Computed values

KNa2Nb3S9 (space group P3m1) was studied in DFT (PBEsol) (remark: doubtful: it includes the strain energy of another functional's geometry), where its mixing energy relative to KNbS3 and NaNbS3 in the R3m structure equals 0.174 meV/atom.